First-principles data

We ran GGA-PBE on MoTaN2 (P4/mmm) and found that its minimum optical phonon frequency ω_min at the Γ point (imaginary modes negative) is -345.4 cm-1.

When W3TeO12 (Pmmm) is calculated with MACE-MPA-0 (machine-learned potential), the minimum optical phonon frequency ω_min at the Γ point (imaginary modes negative) is -61.47 cm-1.

We ran GGA-PBEsol on ordered Sc0.5Al0.5N (Pna21) (-2.25% equibiaxial strain in (100)) and found that its minimum optical phonon frequency ω_min at the Γ point (imaginary modes negative) is 123.7 cm-1, its ⟨ε∞⟩ is 6.035 and its n∞ (orientational average) is 2.457.

When ZnGaPS (R3m) is calculated with GGA-PBEsol, the minimum optical phonon frequency ω_min at the Γ point (imaginary modes negative) is 70.10 cm-1, the ⟨ε∞⟩ is 8.167 and the n∞ (orientational average) is 2.858.